{"compound": "CNTaZr", "space_group": "P4/mmm", "system": "(110) face, 9.0 Å thick layer", "method": "DFT (PBE)", "electron work function [eV]": 2.8}
{"compound": "TiNbAlC", "space_group": "P-3m1", "system": "(11-20) surface, 6.1 Å film", "method": "DFT (PBEsol)", "electron work function [eV]": 3.4}